DFT results

optB86b-vdW predicts that S$_3$Sn$_2$Te (P3m1, #156) has a DOS near E$_F$ (about ±0.2 eV) of 0.238 states/eV per atom.
TPSS gives CoMnNiPt (Pmm2, #25) (ε$_{biax}$ = +0.5% in the (100) plane) a DOS near E$_F$ (about ±0.2 eV) of 0.839 states/eV per atom, a Fermi velocity averaged over the Fermi surface of 2.926 10⁵ m/s, a DOS spin polarization near E$_F$ of -28.00 % and a highest spin magnetic moment among all atomic sites of 3.319 Bohr magnetons.
PBEsol predicts that GaLi$_2$Rh (F$\bar{4}$3m, #216) has a DOS near E$_F$ (about ±0.2 eV) of 0.332 states/eV per atom and a Fermi velocity averaged over the Fermi surface of 7.736 10⁵ m/s.
vdW-DF-cx predicts that Cs$_2$CuF$_6$ (Fm$\bar{3}$m, #225) (-3% strain along [111], no Poisson relaxation) has a DOS near E$_F$ (about ±0.2 eV) of 0.935 states/eV per atom and a highest spin magnetic moment among all atomic sites of 0.000 Bohr magnetons.